DFT results

When an interstitial N2 molecule in amorphous InGaZnO4 (cooled at 3 K/ps) (at a site beside a void where it rests at charge 0 as an N2 molecule, with N bonded to Zn at 2.18 Å, and N bonded to In at 2.42 Å, Fermi level at the conduction band minimum, against N2 gas) is calculated with r2SCAN (remark: a learned potential made the glass; not checked against measurements; without dispersion; one site in one model), the formation energy (charge 0) is 1.14 eV. We ran r²SCAN+rVV10//rev-vdW-DF2 on Ru(chd) adsorbed on Ru(0001) precovered with 1.9 C6H6 per nm² (1.59 nm² cell, chd: 1,3-cyclohexadiene) (remark: the same calculation in rev-vdW-DF2 missed its lab check on clean surfaces) and found that its formation energy (against Ru(s), CH4(g) and H2(g)) is 6.60 eV. We ran optB88-vdW//rev-vdW-DF2 on adsorbed CHCHC on Si–Ti-terminated C54-TiSi₂(131) (lattice constants ordered a < b < c) (remark: the same calculation in rev-vdW-DF2 missed its lab check) and found that its formation energy (against CH4(g) and H2(g)) is 3.00 eV. When atomic P on the Si-terminated WSi₂(112) surface (tetragonal phase) is calculated with RPBE//rev-vdW-DF2 (remark: the same calculation in rev-vdW-DF2 missed its lab check; the surface itself rearranges), the formation energy (against PH3(g) and H2(g)) is -0.80 eV. When CH₃C(C)OH on Rh(211) is calculated with r²SCAN+rVV10//rev-vdW-DF2 (remark: the same calculation in rev-vdW-DF2 missed its lab check; the slab's lower magnetic state isn't used), the formation energy (against CH4(g), H2O(g) and H2(g)) is 2.51 eV. When Ru(CH₃CH(CH₂)CH₃)F₄* on Al-terminated RuAl(100) is calculated with r²SCAN+rVV10//rev-vdW-DF2 (remark: the same calculation in rev-vdW-DF2 missed its lab check), the formation energy (against Ru(s), CH4(g), HF(g) and H2(g)) is -2.50 eV. When a-InGaZnO (In:Ga:Zn = 1:2:1) with one O atom replaced by N (n-type limit (EF at the CBM), ½N₂ and ½O₂ reservoirs, O site with pre-defect bonds Zn–O 1.93, 1.94, 2.01 Å and Ga–O 2.02 Å) is calculated with DD-PBE0 (remark: a learned potential made the glass; not checked against measurements, and a related check on crystals missed; a single hole may be bound too weakly; one site in one model), the formation energy (charge 0) is 5.01 eV. When HCO adsorbed on Ni/Si-terminated NiSi(010) (axes b < a < c) is calculated with RPBE//rev-vdW-DF2 (remark: the same calculation in rev-vdW-DF2 missed its lab check), the formation energy (against CH4(g), H2O(g) and H2(g)) is 1.42 eV. We ran optB88-vdW//rev-vdW-DF2 on CH₃CHNHCH₃ adsorbed at the Ni-terminated (100) face of δ-Ni₂Si, with axes b < a < c (remark: the same calculation in rev-vdW-DF2 missed its lab check) and found that its formation energy (against CH4(g), NH3(g) and H2(g)) is 1.57 eV. We ran DD-PBE0 on a-InGaZnO (In:Ga:Zn = 1:3:6) with one O atom replaced by F (O site, original bond lengths 1.79 Å (Ga), 1.90 Å (Zn), 2.00 Å (Zn), Fermi energy at the CBM, relative to ½F₂ and ½O₂) (remark: a learned potential made the glass; not checked against measurements; one site in one model; a lower form of another sort isn't counted) and found that its formation energy (charge +1) is 0.10 eV. When IrI2 adsorbed on Ir(111) is calculated with optB88-vdW//rev-vdW-DF2 (remark: the same calculation in rev-vdW-DF2 missed its lab check), the formation energy (against Ir(s), HI(g) and H2(g)) is -2.30 eV. When surface-bound SiCl₂CH₃ on (210)-oriented HfSi (silicon termination, axial lengths b < c < a) is calculated with optB88-vdW//rev-vdW-DF2 (remark: the same calculation in rev-vdW-DF2 missed its lab check), the formation energy (against CH4(g), SiH4(g), HCl(g) and H2(g)) is -3.28 eV. We ran HSE06 on N vacancy close to the Si(001)/Si₂N₂O interface (in a-Si₂N₂O 4.6 Å from interface 2, at a site bound to 3 Si, Fermi energy at the Si valence-band edge, against the isolated N₂ molecule) (remark: one site in one model; not checked against measurements) and found that its formation energy (charge +1) is 0.97 eV, its formation energy (charge 0) is 2.88 eV and its formation energy (charge -1) is 3.71 eV. When Ti(CH₃)₂ on the N/Ti-terminated (100) surface of TiN is calculated with RPBE//rev-vdW-DF2 (remark: the same calculation in rev-vdW-DF2 missed its lab check), the formation energy (against Ti(s), CH4(g) and H2(g)) is 2.12 eV. We ran r2SCAN on the surface vacancy on fcc Cu(100) (larger 175-site slab cell, bulk-terminated surface) (remark: not checked against measurements) and found that its formation energy (against the bulk) is 0.54 eV. When OH adsorbed on Si-terminated ZrSi2(021) (axes c < a < b) is calculated with r²SCAN+rVV10//rev-vdW-DF2 (remark: the same calculation in rev-vdW-DF2 missed its lab check), the formation energy (against H2O(g) and H2(g)) is -1.59 eV. We ran HSE06 on chlorine substituting for oxygen in amorphous Ga₂O₃ (at an O site with original Ga–O bond lengths of 1.81, 1.87 and 1.92 Å, EF at the CBM, referenced to ½Cl₂ and ½O₂) (remark: a learned potential made the glass; not checked against measurements; one site in one model) and found that its formation energy (charge +1) is 4.77 eV and its formation energy (charge -1) is 4.69 eV. We ran rev-vdW-DF2 on NHN on W(110) (remark: this method missed its lab check) and found that its formation energy (against NH3(g) and H2(g)) is -0.39 eV. When CHCHCHC on Pt(111) is calculated with rev-vdW-DF2 (remark: this method missed its lab check), the formation energy (against CH4(g) and H2(g)) is 4.12 eV. When Al(N(CH3)3) adsorbed on Ni(111) is calculated with optB88-vdW//rev-vdW-DF2 (remark: the same calculation in rev-vdW-DF2 missed its lab check), the formation energy (against Al(s), CH4(g), NH3(g) and H2(g)) is 0.41 eV. We ran HSE06 on interstitial O in a non-crystalline In-Ga-Zn mixed oxide (In:Ga:Zn = 4:1:1 by moles of metal) (at a site where it rests at charge 0 as a peroxide ion, with O bonded to Ga at 1.94 Å, Zn at 2.11 Å, In at 2.47 Å, and O bonded to In at 2.25 Å, In at 2.29 Å, Fermi level at the conduction band minimum, against ½O2) (remark: a learned potential made the glass; not checked against measurements, and a related check on crystals missed; a single hole may be bound too weakly; one site in one model) and found that its formation energy (charge -1) is 0.20 eV. When Al(CH₃) on the Al/Co-terminated (110) surface of CoAl is calculated with rev-vdW-DF2 (remark: this method missed its lab check), the formation energy (against Al(s), CH4(g) and H2(g)) is -0.93 eV. We ran RPBE//rev-vdW-DF2 on MoOCp adsorbed on Mo(111) (remark: the same calculation in rev-vdW-DF2 missed its lab check) and found that its formation energy (against Mo(s), CH4(g), H2O(g) and H2(g)) is 4.28 eV. We ran optB86b-vdW on r²SCAN geometries on the neutral Hf vacancy in HfB₂ [P6/mmm, No. 191] (chemical potentials bounded by the elemental phases or spontaneous vacancy formation, competing compounds not considered) (remark: not checked against measurements; may not be converged with the cell's size) and found that its formation energy (Hf-rich) is 4.76 eV and its formation energy (B-rich) is 1.63 eV. We ran RPBE//rev-vdW-DF2 on AlH(hfac) adsorbed on Al-terminated θ-CuAl2(001) (hfac: hexafluoroacetylacetonate) (remark: the same calculation in rev-vdW-DF2 missed its lab check) and found that its formation energy (against Al(s), H2O(g), CH4(g), HF(g) and H2(g)) is 9.32 eV. We ran HISS on N_O in amorphous Ga-Zn oxide (Ga:Zn = 2:1) (at an O site with original Ga–O bond lengths of 1.86, 1.92 and 2.02 Å, EF at the CBM, referenced to ½N₂ and ½O₂) (remark: a learned potential made the glass; not checked against measurements, and a related check on crystals missed; a single hole may be bound too weakly; one site in one model) and found that its formation energy (charge 0) is 4.71 eV. When atomic N adsorbed on Hf/N-terminated HfN(100) is calculated with rev-vdW-DF2 (remark: this method missed its lab check; the program warned about an electronic state), the formation energy (against NH3(g) and H2(g)) is 1.22 eV. When CHCHN on the Si-terminated (111) surface of NiSi₂ is calculated with optB88-vdW//rev-vdW-DF2 (remark: the same calculation in rev-vdW-DF2 missed its lab check), the formation energy (against CH4(g), NH3(g) and H2(g)) is 2.73 eV. When one excess H2O in molecular or dissociated (2 OH) form in a-InGaZnO (In/Ga/Zn = 5/1/6) (at a site beside a void where it rests at charge 0 as two hydroxyls, with O bonded to Zn at 2.06 Å, In at 2.23 Å, In at 2.42 Å, and O bonded to Zn at 1.93 Å, Zn at 1.98 Å, Zn at 2.13 Å, Fermi level at the conduction band minimum, against water vapour) is calculated with HISS (remark: a learned potential made the glass; not checked against measurements, and a related check on crystals missed; without dispersion; one site in one model), the formation energy (charge 0) is -1.70 eV. We ran HSE06 on molecular N₂ trapped interstitially in an amorphous In/Ga/Zn oxide, In:Ga:Zn = 3:1:2 (next to a void, where at charge 0 it settles as molecular N₂, both N atoms lacking metal bonds, Fermi level at the bottom of the conduction band, N₂ gas as the reference state) (remark: a learned potential made the glass; not checked against measurements; without dispersion; one site in one model) and found that its formation energy (charge 0) is 0.19 eV. We ran RPBE//rev-vdW-DF2 on CH₂CHCHC* on mixed Ru/Si-terminated RuSi(110) (CsCl structure) (remark: the same calculation in rev-vdW-DF2 missed its lab check) and found that its formation energy (against CH4(g) and H2(g)) is 5.89 eV. We ran r2SCAN on interstitial H near the interface of SiO2 on the polar faces of GaN (4.8 Å into the GaN from interface 2, the N face, (000-1), of GaN against SiO2, bonded to 1 N at charge +1, bonded to 3 Ga at charge -1, Fermi level at the VBM of GaN, against H2 molecules) (remark: one site in one model; not checked against measurements) and found that its formation energy (charge +1) is -0.23 eV, its formation energy (charge 0) is 2.87 eV and its formation energy (charge -1) is 4.19 eV.